Calculated properties

DFT-HSE06 predicts that Hg4SSe3 [Pmm2] has a calculated band gap of 0.00 eV.

DFT-r2SCAN predicts that LaNiAs₂ [No. 129] (biaxial ε∥ = +1%, (001) plane) has a strain perpendicular to the (001) plane of -1.327 %.

N12 gives KTlO [No. 12] (uniaxial ε_[100] = +1.6%, ε⊥ = 0) an electron effective mass m* of 0.42 m_0.

DFT-r2SCAN gives WRh₃ [No. 221] a unit cell dimension a of 3.833 Å, a crystallographic density Dx of 14.52 g cm⁻³ and an average nearest-neighbor distance ⟨dNN⟩ of 2.711 Å.

r2SCAN+D3(BJ) gives BiAs₇S₁₂ [No. 6] (remark: doubtful) a hole effective mass (harmonic mean over directions) of 1.260 m_0.

WC gives Pt4CuAl3 [P2/m] a mean density of states in a window of roughly ±0.2 eV centred on EF of 0.317 states/eV per atom.

DFT-PBEsol gives Cr3Au5 [Cmmm] (+3% biaxial strain in the (001) plane) (remark: not the ground state) an average volume per atom of 16.7 Å^3/atom.

DFT-PBEsol predicts that rock-salt stannous sulfide [No. 225] has a ΔEf of -0.56 eV per atom. Measurements on SnS (Pnma) find a formation enthalpy of -100 kJ/mol (298 K).